First-principles data

## Mg4O8SnTi in P-1
mBJ results
calculated E_g: 3.93 eV

## CdGa4O7 in C2/c
MACE-MPA-0 (machine-learned potential) results
remark: without LO-TO splitting
maximum zone-center phonon frequency (no LO-TO splitting): 726 1/cm

## Bi2O6Te in Aea2, biaxially strained by +0.75% in the (001) plane
DFT (r2SCAN) results
reciprocal of the direction-averaged inverse hole effective mass: 2.943 m_e
E(ε) − E(0): 0.835 meV atom⁻¹
avg. in-plane stress (+ = tension): 1.702 GPa

## Co3Mn2Sn in Cmmm
PET-OMat-S (machine-learned potential) results
atomic volume: 12.8 Å3/atom

## Mn4PdSc5 in P4/mmm
DFT (r2SCAN) results
magnetic moment: 1.32 Bohr magnetons per atom

## Pb4Cd2O4BrCl3 in P1
hybrid DFT (HSE06) results
calculated E_g: 3.27 eV

## Ni2Pd3RuSi3 in Amm2
PET-OMat-S (machine-learned potential) results
modulus of rigidity (Hill average): 61.93 GPa
modulus of elasticity (Hill average): 167.3 GPa
ν_H: 0.351
longitudinal acoustic velocity (polycrystalline average): 5.576 km s⁻¹
isotropic aggregate V_S: 2.673 km s⁻¹
elastic-constant Debye temperature T_D: 378.2 K

## Mg2LaPt in Cmcm
BEEF-vdW results
mean density of states in a window of roughly ±0.2 eV centred on E_F: 0.576 states/eV per atom

## AlGaMg6Pd2 in Pmm2
HSE12s results
mean density of states in a window of roughly ±0.2 eV centred on E_F: 0.314 states/eV per atom

## Co5Cu2Ni3 in Amm2
optPBE-vdW results
magnetic moment: 0.99 Bohr magnetons per atom

## C4HfSiZr2 in P3m1, P = 10 GPa
hybrid DFT (HSE06) results
ΔV/V_0: -5.416 %

## La2ScTe in R-3m
WC results
mean density of states in a window of roughly ±0.2 eV centred on E_F: 1.407 states/eV per atom
avg. Fermi velocity v_F: 1.949 10⁵ m/s